First-principles data

## FeRu (P4/mmm, #123), +1% axial strain along [100] at fixed cross-section
DFT-PBEsol results
remark: doubtful
lowest optical phonon at the zone centre (negative if imaginary): 153.1 cm⁻¹